Computed values

Calculations on Pd<sub>8</sub>InTe<sub>2</sub> (No. 12) with DFT-r2SCAN yield a reflectance (450 nm) of 56 %, a reflectance (550 nm) of 61 %, a reflectance (633 nm) of 63 % and a reflectance (650 nm) of 63 %.
Calculations on ZrRh5As (P4/mmm) with DFT-r2SCAN yield a reflectance (450 nm) of 57 %, a reflectance (550 nm) of 54 %, a reflectance (633 nm) of 51 % and a reflectance (650 nm) of 51 %.
With DFT-r2SCAN, we obtain for MgMnAu<sub>2</sub> (No. 123) a reflectance (450 nm) of 62 %, a reflectance (550 nm) of 63 %, a reflectance (633 nm) of 61 % and a reflectance (650 nm) of 60 %.
With r²SCAN+rVV10, we obtain for Y<sub>8</sub>GeAs<sub>3</sub>Te<sub>3</sub> (No. 166) a reflectance (450 nm) of 32 %, a reflectance (550 nm) of 26 %, a reflectance (633 nm) of 28 % and a reflectance (650 nm) of 27 %.
Calculations on Ti<sub>5</sub>TaOs<sub>4</sub> (No. 123) with DFT-r2SCAN yield a reflectance (450 nm) of 60 %, a reflectance (550 nm) of 56 %, a reflectance (633 nm) of 53 % and a reflectance (650 nm) of 52 %.
With r²SCAN+rVV10, we obtain for Pt<sub>2</sub>SnBi<sub>2</sub> (No. 11) a reflectance (450 nm) of 52 %, a reflectance (550 nm) of 60 %, a reflectance (633 nm) of 62 % and a reflectance (650 nm) of 62 %.
Calculations on 1T-MnSe<sub>2</sub> with r²SCAN+rVV10 yield a reflectance (450 nm) of 45 %, a reflectance (550 nm) of 45 %, a reflectance (633 nm) of 43 % and a reflectance (650 nm) of 43 %.
With DFT-r2SCAN, we obtain for Sc<sub>5</sub>HfPd<sub>4</sub> (No. 123) a reflectance (450 nm) of 36 %, a reflectance (550 nm) of 47 %, a reflectance (633 nm) of 63 % and a reflectance (650 nm) of 65 %.
Calculations on Ca<sub>2</sub>Rh<sub>2</sub>Ga<sub>3</sub>Sn (No. 8) with DFT-r2SCAN yield a reflectance (450 nm) of 45 %, a reflectance (550 nm) of 45 %, a reflectance (633 nm) of 58 % and a reflectance (650 nm) of 60 %.
With DFT-r2SCAN, we obtain for V<sub>6</sub>WAl (No. 200) a reflectance (450 nm) of 57 %, a reflectance (550 nm) of 60 %, a reflectance (633 nm) of 64 % and a reflectance (650 nm) of 65 %.
With DFT-r2SCAN, we obtain for WMo<sub>4</sub> (No. 87) a reflectance (450 nm) of 60 %, a reflectance (550 nm) of 58 %, a reflectance (633 nm) of 59 % and a reflectance (650 nm) of 59 %.
With DFT-r2SCAN, we obtain for Mg<sub>5</sub>In<sub>4</sub> (No. 139) a reflectance (450 nm) of 89 %, a reflectance (550 nm) of 88 %, a reflectance (633 nm) of 87 % and a reflectance (650 nm) of 86 %.
Calculations on PdPtCuAu (No. 99) with DFT-r2SCAN yield a reflectance (450 nm) of 57 %, a reflectance (550 nm) of 63 %, a reflectance (633 nm) of 66 % and a reflectance (650 nm) of 67 %.
With DFT-r2SCAN, we obtain for NiCu5Ga2 (P4/mmm) a reflectance (450 nm) of 55 %, a reflectance (550 nm) of 62 %, a reflectance (633 nm) of 73 % and a reflectance (650 nm) of 74 %.
With DFT-r2SCAN, we obtain for Ta<sub>4</sub>Ru<sub>2</sub>N (No. 227) a reflectance (450 nm) of 49 %, a reflectance (550 nm) of 53 %, a reflectance (633 nm) of 56 % and a reflectance (650 nm) of 57 %.
Calculations on Y<sub>4</sub>Mg<sub>3</sub>Ni<sub>2</sub> (No. 10) with DFT-r2SCAN yield a reflectance (450 nm) of 50 %, a reflectance (550 nm) of 53 %, a reflectance (633 nm) of 57 % and a reflectance (650 nm) of 57 %.
Calculations on SrCa<sub>2</sub>Ag<sub>9</sub> (No. 166) with DFT-r2SCAN yield a reflectance (450 nm) of 74 %, a reflectance (550 nm) of 82 %, a reflectance (633 nm) of 85 % and a reflectance (650 nm) of 85 %.
With DFT-r2SCAN, we obtain for V<sub>3</sub>WRu<sub>2</sub> (No. 123) a reflectance (450 nm) of 61 %, a reflectance (550 nm) of 60 %, a reflectance (633 nm) of 59 % and a reflectance (650 nm) of 59 %.
With DFT-r2SCAN, we obtain for Y<sub>2</sub>Ni<sub>4</sub>Ga<sub>3</sub> (No. 64) a reflectance (450 nm) of 48 %, a reflectance (550 nm) of 55 %, a reflectance (633 nm) of 58 % and a reflectance (650 nm) of 58 %.
Calculations on GaZr<sub>2</sub>Te<sub>4</sub> (No. 12) with r²SCAN+rVV10 yield a reflectance (450 nm) of 30 %, a reflectance (550 nm) of 26 %, a reflectance (633 nm) of 38 % and a reflectance (650 nm) of 41 %.
With DFT-r2SCAN, we obtain for TbRuSi (Pnma) a reflectance (450 nm) of 46 %, a reflectance (550 nm) of 45 %, a reflectance (633 nm) of 50 % and a reflectance (650 nm) of 51 %.
Calculations on MoAl<sub>3</sub> (No. 71) with DFT-r2SCAN yield a reflectance (450 nm) of 52 %, a reflectance (550 nm) of 52 %, a reflectance (633 nm) of 49 % and a reflectance (650 nm) of 48 %.
With DFT-r2SCAN, we obtain for LaMgPt<sub>2</sub> (No. 166) a reflectance (450 nm) of 54 %, a reflectance (550 nm) of 52 %, a reflectance (633 nm) of 54 % and a reflectance (650 nm) of 53 %.
Calculations on SrAu<sub>9</sub>Al<sub>3</sub> (No. 12) with DFT-r2SCAN yield a reflectance (450 nm) of 62 %, a reflectance (550 nm) of 68 %, a reflectance (633 nm) of 72 % and a reflectance (650 nm) of 73 %.
With DFT-r2SCAN, we obtain for Zr4GeC2Bi (P-6m2) a reflectance (450 nm) of 46 %, a reflectance (550 nm) of 52 %, a reflectance (633 nm) of 51 % and a reflectance (650 nm) of 51 %.
Calculations on Sc8Ge3Se4S (R-3m) with DFT-r2SCAN yield a reflectance (450 nm) of 36 %, a reflectance (550 nm) of 39 %, a reflectance (633 nm) of 41 % and a reflectance (650 nm) of 41 %.
With DFT-r2SCAN, we obtain for YZr4S8 (R-3m) a reflectance (450 nm) of 39 %, a reflectance (550 nm) of 26 %, a reflectance (633 nm) of 16 % and a reflectance (650 nm) of 15 %.
Calculations on W<sub>2</sub>Ir<sub>5</sub>Pd (No. 38) with DFT-r2SCAN yield a reflectance (450 nm) of 61 %, a reflectance (550 nm) of 60 %, a reflectance (633 nm) of 58 % and a reflectance (650 nm) of 58 %.
Calculations on HfCu<sub>4</sub>Sn (No. 216) with DFT-r2SCAN yield a reflectance (450 nm) of 64 %, a reflectance (550 nm) of 69 %, a reflectance (633 nm) of 72 % and a reflectance (650 nm) of 73 %.
Calculations on Ca2AgGaN (P21/m) with DFT-r2SCAN yield a reflectance (450 nm) of 48 %, a reflectance (550 nm) of 51 %, a reflectance (633 nm) of 52 % and a reflectance (650 nm) of 53 %.
Calculations on Y<sub>4</sub>AsS<sub>3</sub> (No. 221) with DFT-r2SCAN yield a reflectance (450 nm) of 11 %, a reflectance (550 nm) of 23 %, a reflectance (633 nm) of 70 % and a reflectance (650 nm) of 73 %.
Calculations on V<sub>2</sub>GaN (No. 160) with DFT-r2SCAN yield a reflectance (450 nm) of 46 %, a reflectance (550 nm) of 47 %, a reflectance (633 nm) of 48 % and a reflectance (650 nm) of 49 %.